Computed values

| Formula | Space group | Case | Method | Remark | Result |
|---|---|---|---|---|---|
| Cu2NiSn | P4/mmm | -4.5% uniaxial strain along [110], other dimensions held | GGA-PBEsol | without LO-TO splitting | highest optical phonon frequency at Γ 280 cm-1 |
| As$_{2}$MgO$_{6}$ | No. 113 | - | r²SCAN | doubtful: two programs disagree under PBEsol | elastic stiffness coefficient c$_{11}$ 213.5 GPa; elastic stiffness coefficient c$_{12}$ 143.5 GPa |